Calculated properties

At the DFT-r2SCAN level, ZrTiPt2Si2 [P-4m2] (-2.4% biaxial strain in the (100) plane, other dimensions held) shows a calculated E_g of 1.15 eV.